First-principles data

Sc<sub>6</sub>SiTe<sub>5</sub> in C2/m, No. 12 / DFT (r2SCAN) / V<sub>zz</sub> at the Si nucleus: 0.16 ×10²¹ V/m² / Si-site field-gradient asymmetry parameter: 0.75
H2BOF3·H2O in P21/c / r2SCAN+rVV10 / electron mass 2° off the [10−1] direction: 0.58 m0 / electron mass transverse to that direction: 0.59 m0